Q: What does LAK give for Ge substituting for As in Ti4N2AsSb (P-6m2) (1 in 4) (remark: doubtful: it includes the strain energy of another functional's geometry)?
A: The substitution energy is 0.85 eV.

Q: What does DFT (LDA) give for Sb_Sn in hexagonal Sn3Zr5P (P6_3/mcm) (site fraction 1/12) (remark: doubtful: it includes the strain energy of another functional's geometry)?
A: The substitution energy is -0.44 eV.